According to r2SCAN+rVV10//rev-vdW-DF2, Zn(C$_2$H$_5$)$_2$F* + RuOF$_3$* → RuO(C$_2$H$_5$)F$_3$* + Zn(C$_2$H$_5$)F* on Ru(0001) (remark: this method puts whole depositions too far uphill) has a reaction energy (each species adsorbed separately) of -0.09 eV.

At the rev-vdW-DF2 level, the reaction acac* → CH3C(CH)O* + CH3CO* on Ir(111) (acac: acetylacetonate) (remark: this method missed its lab check) shows an activation barrier from the adsorbed reactant of 0.39 eV.

According to r2SCAN+rVV10, a vacancy of oxygen at the 180-degree domain wall on (010) in polar orthorhombic (Pca21) Hf$_{0.5}$Zr$_{0.5}$O$_2$ (with the tetragonal pattern reversed and the polar layers in register, which is locally Pbca, cations ordered in planes that alternate along c, at +1% biaxial strain across the polar axis, charge +2, defect at (0.25, 0.75, 0.25) of the non-polar parent's cell, 3-fold O site, one defect per 53 Å² of wall, wall moving with oxygen crossing the cation plane) (remark: not checked against measurements; uncorrected for its images' field, which can attract the wall) has a barrier for the wall to step through the defect (easier direction) of 0.943 eV, a barrier for the wall to step through the defect (harder direction) of 1.064 eV, a highest overall climb for the wall to pass the defect (easier direction) of 1.111 eV and a highest overall climb for the wall to pass the defect (harder direction) of 1.111 eV.

According to LC-ωPBE-D3(BJ)/SMD//B3LYP-D4, the aqueous cleavage of the Ge-O bond of GeCl(OH)2-OGeH3 (a cluster model of GeO2) by HF (3 further explicit waters, etchant at 1 mol/L, associative path) (remark: this method missed its lab check) has a Gibbs energy of the reactant complex relative to the separated reactants (25 °C) of 18.3 kJ/mol, a Gibbs energy of the first transition state relative to the separated reactants (Ge-F forms and 2 H transfers, 25 °C) of 35.2 kJ/mol, a Gibbs energy of the first intermediate relative to the separated reactants (adduct, 25 °C) of 18.3 kJ/mol, a Gibbs energy of the second transition state relative to the separated reactants (H transfer, 25 °C) of 17.7 kJ/mol, a Gibbs energy of the second intermediate relative to the separated reactants (adduct, 25 °C) of 13.5 kJ/mol and a Gibbs energy of the third transition state relative to the separated reactants (Ge-O breaks, 25 °C) of 39.2 kJ/mol.

According to r2SCAN meta-GGA, FeB-type HfSi (remark: not checked against measurements) has a ballistic conductance per area (across the (111) plane) of 0.242 ×10¹⁵ S/m² and a ballistic conductance per area (mean over all planes) of 0.237 ×10¹⁵ S/m².

At the transition-state theory on optB88-vdW//r2SCAN+rVV10 (no better than guessing on published processes) level, the initial uptake of bis(2,4-dimethylpentadienyl)ruthenium with no inhibitor on bare ruthenium(0001) versus amorphous SiO$_2$, OH coverage 4.1 nm⁻² (p$_{precursor}$ = 10 Pa) (remark: r2SCAN+rVV10 missed its lab check on sticking probabilities; first steps on ideal surfaces, not a film's selectivity; one patch of a glass that a learned potential made; the limits are for a further step that takes 1 s or no time; the slab has a lower form; this approach missed its lab check on selectivity; uptake on Ru(0001) may be too high; uptake on SiO2 is rough) shows a lower limit of log10 of the uptake rate on Ru(0001) over that on SiO2 (150 °C) of 0.0 and a upper limit of log10 of the uptake rate on Ru(0001) over that on SiO2 (150 °C) of 6.0.

According to r2SCAN (VASP), Bi on Ge's site at the extrinsic stacking fault on (111) in Ge (Fd-3m) (charge +1) has a Bader charge of Bi (on the site nearest the fault plane) of 0.0 e, a shortest Bi-Ge distance (on the site nearest the fault plane) of 2.689 Å, a displacement of Bi off its site (on the site nearest the fault plane) of 0.01 Å, a Bader charge of Bi (far from the fault) of 0.0 e, a shortest Bi-Ge distance (far from the fault) of 2.695 Å and a displacement of Bi off its site (far from the fault) of 0.00 Å.

At the HSE06 on r2SCAN+rVV10 geometries level, monoclinic HfO$_2$, space group P21/c, with Sc on 6.25% and Nb on 6.25% of cation sites (relaxed lattice parameters and positions (zero stress), one Hf$_{28}$Sc$_2$Nb$_2$O$_{64}$ SQS, no configurational averaging) (remark: not checked against measurements) shows an energy relative to the polar Pca21 phase of -68.5 meV per formula unit.